We ran r²SCAN on Sn on the Si site at the Σ11 (113)[1-10] symmetric tilt grain boundary in fluorite CoSi2 (on a Si site at a distance of 2.3 Å from the grain boundary plane, 1 solute atom per 0.94 nm² of boundary) (remark: not checked against measurements) and found that its E_seg relative to a substitutional site in bulk CoSi2 (negative if bound) is -0.47 eV.